Simulation summary

amorphous SiO₂ with 4.1 OH/nm², reaction Ru(tmm)(CO)3 → Ru(tmm)(CO)2* + CO (Ru(tmm)(CO)3 = tricarbonyl(trimethylenemethane)ruthenium) at a full inhibitor layer of tris(dimethylamino)(methyl)silane (bound by SiMe(NMe2)3 + H* → SiC5H15N2* + C2H7N; 1.4 per nm²), 1.45 nm² of surface per supercell; r2SCAN+rVV10 (remark: one patch of a glass that a learned potential made; the slab has a lower form); q_B(reacting O, TS) from Bader charge analysis: -1.67 e; q_B(reacting Ru, TS) from Bader charge analysis: 0.84 e; q_B(reacting C, TS) from Bader charge analysis: 1.17 e